We ran HSE06 on carbon (space group #227) and found that its net magnetic moment μ is 0.00 μ_B/atom.

We ran r²SCAN on RuSb2Sr (space group #63) and found that its net magnetic moment μ is 0.00 μ_B/atom.